Computed values

crystal	symmetry	case	method	result	measured
RbH	Cmcm, No. 63	-	r2SCAN+rVV10	density 3.00 g/cm³; energy above the convex hull of competing phases 29 meV per atom; cohesive energy 1.83 eV atom⁻¹	RbH (Fm-3m): cohesive energy 1.82 eV per atom; RbH (rock-salt, Fm-3m): density 2.59 g/cm³
ThAg2As2	P-3m1, No. 164	-	DFT (r2SCAN)	cell volume per atom 23 Å³/atom	-
Ac2O2Te	I4/mmm, No. 139	temperature: 300, carriers: holes, doping: 19	derived from HSE06 and from r2SCAN's bands with HSE06's correction to the gap (with spin-orbit coupling)	calculated band gap with SOC 2.64 eV	-
chalcopyrite LiAlTe2	-	-	DFT (r2SCAN)	cell volume per atom 30 Å³/atom	-
BaSnS3	Pnma, No. 62	-	HSE06+D3	calculated electronic band gap 1.7 eV	-
Sb3AsO6	P1, No. 1	-	rev-vdW-DF2	magnetic moment 0.0 Bohr magnetons per atom	-
LiSr2CuN2	Pmmm, No. 47	-	HSE06 with spin-orbit coupling	minimum direct gap minus fundamental gap from HSE06 with spin-orbit coupling 0.00 eV; SOC-induced band gap narrowing (HSE06) 0.00 eV	-
Zr4Nb5WAl2	Amm2, No. 38	-	DFT-PBEsol	logarithmic average phonon frequency ω_log 13.9 meV; intrinsic London penetration depth 93 nm; clean-limit coherence length 8 nm; relative width of the superconducting gap distribution on the Fermi surface 53 %; λ × mean-squared phonon energy 334 meV²	-
Lu2Cd3Sn3	Fmmm, No. 69	wavelength: 633, thickness: 10	r2SCAN, for the best-conducting or the mean polarisation	lowest plasmon excitation energy (polarization-averaged or polarized along the best-conducting direction) 13.21 eV	-
LuAuS2	Pnma	-	DFT (r2SCAN)	magnetic moment 0.0 Bohr magnetons per atom	-
KTlO	R3m, No. 160	-	r2SCAN+rVV10	static εr 11	-
Zn3Se2Br2	Pmc21	-	HSE06+D3	calculated Eg (direct) 3.04 eV; density 4.88 g/cm³; energy above the convex hull of competing phases 10 meV per atom	-
YHfO2N	R3m, No. 160	-	r2SCAN+rVV10	cell volume per atom 14 Å³/atom	-
LiGaH4	P2_1/c, No. 14	-	r2SCAN+rVV10	cell volume per atom 9 Å³/atom	-
TlI	Cmcm, No. 63	-	hybrid DFT (HSE06)	calculated Eg (direct) 2.65 eV	band gap 2.8 eV
CaInCl4	C2/m, No. 12	-	hybrid DFT (HSE06)	calculated electronic band gap 1.9 eV	-